Calculated properties

Q: What does r2SCAN with semicore states give for an O atom (bonded to 1 In and 3 Zn at 1.93 to 2.26 Å) in amorphous In-Zn oxide (In:Zn = 1:5) (defect-free, quenched sample 1) (remark: such values missed their lab check; a learned potential made the glass; the sign means little, as η is near 1)?
A: The oxygen-17 quadrupolar coupling C_Q is -0.78 MHz.

Q: What does HSE06 on r2SCAN geometries give for an O atom (bonded to 3 In; 2.86 Å from the defect) at an O vacancy holding one H (charge -1; as H on metal; the missing O was bonded to 4 In; nearest metals In at 2.2 Å, In at 2.4 Å, In at 2.5 Å, In at 2.6 Å and In at 2.6 Å) in In-Ga-Zn oxide (amorphous, 10:1:1 metal atomic ratio) (remark: such values missed their lab check; a learned potential made the glass; it may ionize in a larger cell; metals trap two of the electrons, and in HSE06 such forms are almost never as stable as charge +1)?
A: The oxygen-17 quadrupolar coupling C_Q is 5.35 MHz.

Task: estimate the LAK on r2SCAN geometries result for an O atom (bonded to 1 In and 3 Zn; 3.91 Å from the defect) at interstitial H (charge -1; as a hydroxyl; nearest metals Zn at 2.2 Å, Zn at 2.3 Å, Ga at 2.4 Å, In at 2.7 Å and In at 3.0 Å) in amorphous-phase InGaZnO$_{4}$ (remark: such values missed their lab check; a learned potential made the glass; it may ionize in a larger cell; metals trap two of the electrons, and in HSE06 such forms are almost never as stable as charge +1; includes a lasting rearrangement of the glass).
Answer: oxygen-17 quadrupolar coupling C_Q -3.51 MHz

Q: What does LAK on r2SCAN geometries give for an O atom (bonded to 1 Ga and 3 Zn; 3.85 Å from the defect) at interstitial H (charge -1; as H on metal; nearest metals Zn at 1.7 Å, Zn at 1.7 Å, Zn at 2.6 Å, Ga at 2.6 Å and Zn at 3.4 Å) in amorphous gallium zinc oxide with an atomic Ga:Zn ratio of 1:2 (remark: such values missed their lab check; a learned potential made the glass; usually not the lowest form at this charge; the sign means little, as η is near 1)?
A: The oxygen-17 quadrupolar coupling C_Q is -3.61 MHz.

Task: estimate the LAK on r2SCAN geometries result for an O atom (bonded to 1 In and 2 Ga; 2.62 Å from the defect) at an O vacancy holding one H (charge +1; as H on metal; the missing O was bonded to 2 In and 2 Ga; nearest metals In at 2.0 Å, Ga at 2.3 Å, In at 2.3 Å, Ga at 2.4 Å and In at 2.9 Å) in In-Ga-Zn oxide (amorphous, 3:2:1 metal atomic ratio) (remark: such values missed their lab check; a learned potential made the glass).
Answer: oxygen-17 quadrupolar coupling C_Q 3.62 MHz

Q: What does r2SCAN give for an O atom (bonded to 2 Ga and 2 Zn at 1.84 to 2.37 Å) in In-Ga-Zn oxide (amorphous, 4:2:3 metal atomic ratio) (defect-free, quenched sample 2) (remark: such values missed their lab check; a learned potential made the glass)?
A: The oxygen-17 quadrupolar coupling C_Q is -3.03 MHz and the quadrupole asymmetry parameter η is 0.74.

Q: What does HSE06 on r2SCAN geometries give for an O atom (bonded to 2 In and 2 Zn; 3.37 Å from the defect) at an O vacancy holding one H (charge +1; as H on metal; the missing O was bonded to 1 In and 3 Zn; nearest metals Zn at 1.9 Å, Zn at 2.0 Å, Zn at 2.1 Å, Zn at 2.7 Å and In at 3.0 Å) in amorphous indium zinc oxide with an atomic In:Zn ratio of 1:1 (remark: such values missed their lab check; a learned potential made the glass; includes a lasting rearrangement of the glass; the sign means little, as η is near 1)?
A: The oxygen-17 quadrupolar coupling C_Q is -1.01 MHz.

Task: estimate the r2SCAN result for an O atom (bonded to 1 In, 1 Ga and 1 Zn; 3.74 Å from the defect) at interstitial H (charge -1; as H on metal; nearest metals Zn at 1.6 Å, Zn at 1.7 Å, Ga at 2.3 Å, Zn at 2.8 Å and In at 3.1 Å) in amorphous In-Ga-Zn oxide (In:Ga:Zn = 1:3:6) (remark: such values missed their lab check; a learned potential made the glass; usually not the lowest form at this charge).
Answer: oxygen-17 quadrupolar coupling C_Q 5.25 MHz and quadrupole asymmetry parameter η 0.38

Q: What does LAK on r2SCAN geometries give for an O atom (bonded to 3 In and 1 Ga at 1.94 to 2.46 Å) in amorphous In-Ga-Zn oxide (In:Ga:Zn = 1:2:1) (defect-free, quenched sample 4) (remark: such values missed their lab check; a learned potential made the glass)?
A: The oxygen-17 quadrupolar coupling C_Q is 2.63 MHz.

Task: estimate the r2SCAN result for an O atom (bonded to 1 In, 1 Ga and 1 Zn at 1.84 to 2.01 Å) in In-Ga-Zn oxide (amorphous, 2:1:1 metal atomic ratio) (defect-free, quenched sample 5) (remark: such values missed their lab check; a learned potential made the glass).
Answer: oxygen-17 quadrupolar coupling C_Q 5.73 MHz and quadrupole asymmetry parameter η 0.66

Q: What does HSE06 on r2SCAN geometries give for an O atom (bonded to 3 In; 3.95 Å from the defect) at an O vacancy (charge 0; the missing O was bonded to 2 In and 1 Ga; nearest metals Ga at 1.6 Å, In at 1.9 Å, In at 2.6 Å, In at 3.5 Å and In at 3.7 Å) in In-Ga-Zn oxide (amorphous, 3:1:1 metal atomic ratio) (remark: such values missed their lab check; a learned potential made the glass; it may ionize in a larger cell)?
A: The oxygen-17 quadrupolar coupling C_Q is -3.27 MHz.

Q: What does LAK on r2SCAN geometries give for an O atom (bonded to 1 Ga and 2 Zn at 1.85 to 1.94 Å) in amorphous gallium zinc oxide with an atomic Ga:Zn ratio of 1:1 (defect-free, quenched sample 1) (remark: such values missed their lab check; a learned potential made the glass)?
A: The oxygen-17 quadrupolar coupling C_Q is -3.99 MHz.

Task: estimate the HSE06 on r2SCAN geometries result for an O atom (bonded to 1 In, 1 Ga and 1 Zn at 1.86 to 2.09 Å) in In-Ga-Zn oxide (amorphous, 2:2:1 metal atomic ratio) (defect-free, quenched sample 6) (remark: such values missed their lab check; a learned potential made the glass).
Answer: oxygen-17 quadrupolar coupling C_Q 3.10 MHz

Q: What does LAK on r2SCAN geometries give for an O atom (bonded to 4 In; 3.04 Å from the defect) at an O vacancy holding one H (charge +1; as H on metal; the missing O was bonded to 4 In; nearest metals In at 2.1 Å, In at 2.2 Å, In at 2.6 Å, In at 3.0 Å and In at 3.5 Å) in amorphous indium zinc oxide with an atomic In:Zn ratio of 2:1 (remark: such values missed their lab check; a learned potential made the glass)?
A: The oxygen-17 quadrupolar coupling C_Q is -2.12 MHz.

Task: estimate the HSE06 on r2SCAN geometries result for an O atom (bonded to 1 In, 1 Ga and 2 Zn at 1.89 to 2.14 Å) in In-Ga-Zn oxide (amorphous, 3:1:2 metal atomic ratio) (defect-free, quenched sample 5) (remark: such values missed their lab check; a learned potential made the glass).
Answer: oxygen-17 quadrupolar coupling C_Q 2.84 MHz

Q: What does r2SCAN with semicore states give for an O atom (bonded to 1 In, 1 Ga and 2 Zn at 1.87 to 2.18 Å) in In-Ga-Zn oxide (amorphous, 2:1:3 metal atomic ratio) (defect-free, quenched sample 1) (remark: such values missed their lab check; a learned potential made the glass)?
A: The oxygen-17 quadrupolar coupling C_Q is 2.04 MHz.

Task: estimate the HSE06 on r2SCAN geometries result for an O atom (bonded to 1 In, 1 Ga and 1 Zn; 2.75 Å from the defect) at interstitial H (charge +1; as a hydroxyl; nearest metals Zn at 2.5 Å, Zn at 2.6 Å, In at 2.7 Å, In at 2.8 Å and Ga at 2.9 Å) in In-Ga-Zn oxide (amorphous, 1:1:2 metal atomic ratio) (remark: such values missed their lab check; a learned potential made the glass; includes a lasting rearrangement of the glass).
Answer: oxygen-17 quadrupolar coupling C_Q 5.35 MHz

Task: estimate the LAK on r2SCAN geometries result for an O atom (bonded to 2 In and 1 Ga; 3.78 Å from the defect) at interstitial H (charge +1; as a hydroxyl; nearest metals Ga at 2.5 Å, Ga at 2.6 Å, In at 2.7 Å, In at 2.8 Å and In at 2.9 Å) in amorphous indium gallium oxide with an atomic In:Ga ratio of 2:1 (remark: such values missed their lab check; a learned potential made the glass).
Answer: oxygen-17 quadrupolar coupling C_Q 4.17 MHz

Task: estimate the LAK on r2SCAN geometries result for an O atom (bonded to 3 In; 3.70 Å from the defect) at an O vacancy (charge +2; the missing O was bonded to 2 In and 1 Zn; nearest metals In at 1.9 Å, Zn at 2.0 Å, In at 2.2 Å, In at 3.0 Å and In at 3.2 Å) in amorphous indium zinc oxide with an atomic In:Zn ratio of 5:1 (remark: such values missed their lab check; a learned potential made the glass; the structure isn't a minimum in HSE06).
Answer: oxygen-17 quadrupolar coupling C_Q 4.85 MHz

Task: estimate the HSE06 on r2SCAN geometries result for an O atom (bonded to 1 In and 2 Ga; 2.89 Å from the defect) at an O vacancy (charge 0; the missing O was bonded to 1 In, 1 Ga and 1 Zn; nearest metals Ga at 1.4 Å, In at 1.8 Å, Zn at 2.5 Å, In at 3.5 Å and In at 3.5 Å) in amorphous In-Ga-Zn oxide (In:Ga:Zn = 1:1:4) (remark: such values missed their lab check; a learned potential made the glass).
Answer: oxygen-17 quadrupolar coupling C_Q 4.18 MHz

Task: estimate the HSE06 on r2SCAN geometries result for an O atom (bonded to 1 In and 3 Zn at 1.97 to 2.20 Å) in amorphous In-Zn oxide (In:Zn = 1:2) (defect-free, quenched sample 1) (remark: such values missed their lab check; a learned potential made the glass).
Answer: oxygen-17 quadrupolar coupling C_Q -1.97 MHz

Task: estimate the HSE06 on r2SCAN geometries result for an O atom (bonded to 1 In, 2 Ga and 1 Zn; 2.70 Å from the defect) at an O vacancy holding one H (charge -1; as H on metal; the missing O was bonded to 1 In and 3 Ga; nearest metals Ga at 1.8 Å, Ga at 2.2 Å, In at 2.2 Å, Ga at 2.4 Å and Ga at 3.0 Å) in amorphous In-Ga-Zn oxide (In:Ga:Zn = 1:3:2) (remark: such values missed their lab check; a learned potential made the glass; metals trap two of the electrons, and in HSE06 such forms are almost never as stable as charge +1; includes a lasting rearrangement of the glass).
Answer: oxygen-17 quadrupolar coupling C_Q 2.05 MHz

Task: estimate the r2SCAN with semicore states result for an O atom (bonded to 2 In and 2 Zn at 1.91 to 2.32 Å) in In-Ga-Zn oxide (amorphous, 5:1:6 metal atomic ratio) (defect-free, quenched sample 4) (remark: such values missed their lab check; a learned potential made the glass; the sign means little, as η is near 1).
Answer: oxygen-17 quadrupolar coupling C_Q 2.43 MHz

Q: What does HSE06 on r2SCAN geometries give for an O atom (bonded to 3 Ga; 3.08 Å from the defect) at interstitial H (charge +1; as a hydroxyl; nearest metals Ga at 2.5 Å, Ga at 2.6 Å, In at 2.7 Å, Ga at 2.7 Å and In at 2.9 Å) in amorphous indium gallium oxide with an atomic In:Ga ratio of 1:2 (remark: such values missed their lab check; a learned potential made the glass; includes a lasting rearrangement of the glass)?
A: The oxygen-17 quadrupolar coupling C_Q is 7.22 MHz.